Computed values

Task: estimate the r2SCAN+rVV10 result for the band of the O-H stretch of weakly hydrogen-bonded OH bonded to Si (one mode per cell) at the reacting site after the step O-H* + Ru(EtCp)(dmpd) → O-Ru(dmpd)* + EtCpH (dmpd = 2,4-dimethylpentadienyl) on Q³ α-cristobalite SiO2(101) surface (4.9 SiOH nm⁻²) (computational cell 1.6 nm² in area) (remark: the product may have lower forms).
Answer: mean bond length ⟨r⟩ of the stretching bonds 0.980 Å, bond-projected interatomic force constant in Cartesian coordinates 40.5 eV/Å² and hydrogen-bond length from H to the metal atom Ru 2.480 Å

Task: estimate the rev-vdW-DF2 result for the band of the C-C stretch of CH2 bonded to C and two Ru (mixed with the scissor of CH2 bonded to C and two Ru; one mode per cell) at the reacting site after the step Et* → CH2=CH2* + H* (earlier: Et is adsorbed alone) on bare ruthenium (0001) substrate (computational cell 1.0 nm² in area) (remark: the product may have lower forms).
Answer: mean bond length ⟨r⟩ of the stretching bonds 1.454 Å

Task: estimate the PBEsol result for the band of the Si-N stretch of NH2 bonded to Ru and Si (mixed with the motion of the slab's own bonds; one mode per cell) at the reacting site after the step Ru(dmbd)(CO)3 → Ru(dmbd)(CO)2* + CO (dmbd = 2,3-dimethylbutadiene) on β-Si3N4(0001) surface terminated with 6.0 NH2 and 6.0 NH per nm² (computational cell 1.5 nm² in area) (remark: the product may have lower forms).
Answer: mean bond length ⟨r⟩ of the stretching bonds 1.791 Å

Q: What does rev-vdW-DF2 give for the band of the Ru-C stretch of CH bonded to two C and Ru (mixed with the skeletal bend at CH bonded to two C and Ru; one mode per cell) at the reacting site after the step RuCp2 → Ru(C5H5)* + C5H5* on iridium(111) carrying a quarter monolayer of oxygen in fcc hollows, (2×2) (computational cell 1.0 nm² in area) (remark: the product may have lower forms)?
A: The mean bond length ⟨r⟩ of the stretching bonds is 2.213 Å.

Task: estimate the r2SCAN+rVV10 result for the band of the O-H stretch of OH bonded to two Hf (4 modes per cell) on hydroxyl-covered monoclinic HfO2(001) with 7.6 bridged OH groups per nm² (computational cell 1.1 nm² in area).
Answer: mean bond length ⟨r⟩ of the stretching bonds 0.961 Å and bond-projected interatomic force constant in Cartesian coordinates 49.6 eV/Å²

Task: estimate the rev-vdW-DF2 result for the band of the O-H stretch of weakly hydrogen-bonded OH bonded to Al (one mode per cell) at the reacting site after the step O-H* + HfCl4 → O-HfCl3* + HCl on hydroxylated (1-102) face of α-Al2O3 with 4.1 singly coordinated and 4.1 multiply coordinated OH groups per nm² (computational cell 1.2 nm² in area) (remark: the product may have lower forms).
Answer: mean bond length ⟨r⟩ of the stretching bonds 0.969 Å

Q: What does PBEsol give for the band of the symmetric Ga-O stretch of OH bonded to Ga and W (mixed with the bend of OH bonded to Ga and W; one mode per cell) at the reacting site after the step O-WF5* + H2O → O-WF4(OH)* + HF (earlier: WF6 binds at O-H and loses F as HF) on amorphous InGaZnO4 with 6.9 OH per nm² (1.2 nm² cell) (remark: one small patch, and a learned potential made the glass; the product may have lower forms)?
A: The mean bond length ⟨r⟩ of the stretching bonds is 1.967 Å.

Task: estimate the PBEsol result for the band of the antisymmetric Si-C stretch of CH3 bonded to Si (mixed with the rock of CH3 bonded to Si; 2 modes per cell) at the reacting site after the step Si-H* + SiMe3(NMe2) → Si-SiMe3* + HNMe2 on Si(111) with a full monolayer of H in on-top sites (computational cell 1.2 nm² in area) (remark: the product may have lower forms).
Answer: mean bond length ⟨r⟩ of the stretching bonds 1.877 Å